Calculated properties

* trigonal InSnO3 (P-31m), -2.4% biaxial strain in the (0001) plane: HSE12 optical absorption threshold at 10 per micron 4.037 eV, power reflection coefficient at 589 nm 10.45 %, refractive index n (λ = 589 nm) 1.955, 589 nm extinction coefficient 0.000, refractive index n (λ = 193 nm) 2.047, 193 nm extinction coefficient 1.039
* trigonal BaAgAlF6 (P312): HSEsol optical absorption threshold at 10 per micron 8.147 eV, power reflection coefficient at 589 nm 3.216 %, refractive index n (λ = 589 nm) 1.437, 589 nm extinction coefficient 0.000, refractive index n (λ = 193 nm) 1.543, 193 nm extinction coefficient 0.017
* tetragonal Zn3S2Se (P-4m2): DFT (PBEsol) optical absorption threshold at 10 per micron 3.104 eV, power reflection coefficient at 589 nm 23.18 %, refractive index n (λ = 589 nm) 2.847, 589 nm extinction coefficient 0.158, refractive index n (λ = 193 nm) 1.984, 193 nm extinction coefficient 2.151
* tetragonal SrCuSeF (P4/nmm): DFT (PBEsol) optical absorption threshold at 10 per micron 2.538 eV, power reflection coefficient at 589 nm 24.79 %, refractive index n (λ = 589 nm) 2.957, 589 nm extinction coefficient 0.266, refractive index n (λ = 193 nm) 2.382, 193 nm extinction coefficient 2.191
* SrAg2SnS3Se (P1): MN15 optical absorption threshold at 10 per micron 4.221 eV, power reflection coefficient at 589 nm 16.48 %, refractive index n (λ = 589 nm) 2.366, 589 nm extinction coefficient 0.000, refractive index n (λ = 193 nm) 2.632, 193 nm extinction coefficient 1.306
* tetragonal La2ScAlO6 (I4/m): DFT (PBEsol) optical absorption threshold at 10 per micron 4.643 eV, power reflection coefficient at 589 nm 16.23 %, refractive index n (λ = 589 nm) 2.349, 589 nm extinction coefficient 0.000, refractive index n (λ = 193 nm) 2.628, 193 nm extinction coefficient 1.022
* cubic PbZrS3 (Pm-3m): TPSS optical absorption threshold at 10 per micron 1.471 eV, power reflection coefficient at 589 nm 50.29 %, refractive index n (λ = 589 nm) 4.430, 589 nm extinction coefficient 2.483, refractive index n (λ = 193 nm) 1.322, 193 nm extinction coefficient 1.281
* orthorhombic Y3GaO6 (Cmc21), at 10 GPa: mBJ optical absorption threshold at 10 per micron 6.700 eV, power reflection coefficient at 589 nm 9.236 %, refractive index n (λ = 589 nm) 1.873, 589 nm extinction coefficient 0.000, refractive index n (λ = 193 nm) 2.388, 193 nm extinction coefficient 0.066
* cubic silicon tetrahydride (SiH4) (I-43m): rev-vdW-DF2 optical absorption threshold at 10 per micron 6.682 eV, power reflection coefficient at 589 nm 6.267 %, refractive index n (λ = 589 nm) 1.668, 589 nm extinction coefficient 0.000, refractive index n (λ = 193 nm) 2.584, 193 nm extinction coefficient 0.000
* orthorhombic BaYCuTe3 (Cmcm): HSE06 hybrid DFT optical absorption threshold at 10 per micron 2.841 eV, power reflection coefficient at 589 nm 26.85 %, refractive index n (λ = 589 nm) 3.147, 589 nm extinction coefficient 0.108, refractive index n (λ = 193 nm) 1.977, 193 nm extinction coefficient 2.089
* orthorhombic MgZnGa2Al2O8 (Imm2), -1.5% biaxial strain in the (001) plane: HSE06 hybrid DFT optical absorption threshold at 10 per micron 6.416 eV, power reflection coefficient at 589 nm 7.157 %, refractive index n (λ = 589 nm) 1.730, 589 nm extinction coefficient 0.000, refractive index n (λ = 193 nm) 1.959, 193 nm extinction coefficient 0.153
* monoclinic CaTeF6 (C2/m): DFT (PBEsol) optical absorption threshold at 10 per micron 4.555 eV, power reflection coefficient at 589 nm 5.783 %, refractive index n (λ = 589 nm) 1.633, 589 nm extinction coefficient 0.000, refractive index n (λ = 193 nm) 1.454, 193 nm extinction coefficient 0.000
* monoclinic Pb2Sn2S3Te (Cm): HSE06 hybrid DFT optical absorption threshold at 10 per micron 0.634 eV, power reflection coefficient at 589 nm 55.80 %, refractive index n (λ = 589 nm) 5.623, 589 nm extinction coefficient 2.651, refractive index n (λ = 193 nm) 1.044, 193 nm extinction coefficient 1.869
* monoclinic Ga4Al2N5P (Cm), at 2 GPa: r2SCAN meta-GGA optical absorption threshold at 10 per micron 3.811 eV, power reflection coefficient at 589 nm 19.84 %, refractive index n (λ = 589 nm) 2.606, 589 nm extinction coefficient 0.036, refractive index n (λ = 193 nm) 2.836, 193 nm extinction coefficient 1.508
* rhombohedral CdSc2SnO6 (R3): r2SCAN meta-GGA optical absorption threshold at 10 per micron 4.487 eV, power reflection coefficient at 589 nm 12.79 %, refractive index n (λ = 589 nm) 2.114, 589 nm extinction coefficient 0.000, refractive index n (λ = 193 nm) 2.507, 193 nm extinction coefficient 1.311
* monoclinic Mg2Ta2O7 (C2/m), -1.5% uniaxial strain along [100], other dimensions held: mBJ optical absorption threshold at 10 per micron 5.835 eV, power reflection coefficient at 589 nm 7.905 %, refractive index n (λ = 589 nm) 1.782, 589 nm extinction coefficient 0.000, refractive index n (λ = 193 nm) 2.208, 193 nm extinction coefficient 0.528
* HfZrTiS3Se3 (Cm): rev-vdW-DF2 optical absorption threshold at 10 per micron 1.099 eV, power reflection coefficient at 589 nm 41.41 %, refractive index n (λ = 589 nm) 2.463, 589 nm extinction coefficient 2.196, refractive index n (λ = 193 nm) 1.719, 193 nm extinction coefficient 1.784
* rhombohedral Zn3InAlSe6 (R3): HSE06 hybrid DFT optical absorption threshold at 10 per micron 3.780 eV, power reflection coefficient at 589 nm 19.15 %, refractive index n (λ = 589 nm) 2.556, 589 nm extinction coefficient 0.000, refractive index n (λ = 193 nm) 2.450, 193 nm extinction coefficient 1.672
* rhombohedral SiCl3 (R-3), at 1.5 GPa: r²SCAN+D3(BJ) optical absorption threshold at 10 per micron 5.656 eV, power reflection coefficient at 589 nm 8.689 %, refractive index n (λ = 589 nm) 1.836, 589 nm extinction coefficient 0.000, refractive index n (λ = 193 nm) 2.006, 193 nm extinction coefficient 0.448
* HfGeO4 (Cmmm), -3.6% biaxial strain in the (100) plane: LAK optical absorption threshold at 10 per micron 5.856 eV, power reflection coefficient at 589 nm 11.57 %, refractive index n (λ = 589 nm) 2.031, 589 nm extinction coefficient 0.000, refractive index n (λ = 193 nm) 2.514, 193 nm extinction coefficient 0.462
* tetragonal Ca3In2O6 (I4/mmm), at 3 GPa: r2SCAN meta-GGA optical absorption threshold at 10 per micron 4.463 eV, power reflection coefficient at 589 nm 11.76 %, refractive index n (λ = 589 nm) 2.044, 589 nm extinction coefficient 0.000, refractive index n (λ = 193 nm) 2.417, 193 nm extinction coefficient 0.834
* cubic lanthanum aluminum oxide: r²SCANh optical absorption threshold at 10 per micron 5.939 eV, power reflection coefficient at 589 nm 11.96 %, refractive index n (λ = 589 nm) 2.058, 589 nm extinction coefficient 0.000, refractive index n (λ = 193 nm) 2.891, 193 nm extinction coefficient 0.496; vs observed: LaAlO3 (phase not stated): refractive index = 4.98 (at 299792 nm, at 1 THz)
* tetragonal indium sesquitelluride (In2Te3) (I41md): v2-sregTM optical absorption threshold at 10 per micron 2.376 eV, power reflection coefficient at 589 nm 29.09 %, refractive index n (λ = 589 nm) 3.317, 589 nm extinction coefficient 0.276, refractive index n (λ = 193 nm) 1.329, 193 nm extinction coefficient 2.062
* trigonal RbFeO6I (P312), at 5 GPa: M08-SO optical absorption threshold at 10 per micron 6.299 eV, power reflection coefficient at 589 nm 7.528 %, refractive index n (λ = 589 nm) 1.756, 589 nm extinction coefficient 0.000, refractive index n (λ = 193 nm) 2.126, 193 nm extinction coefficient 0.334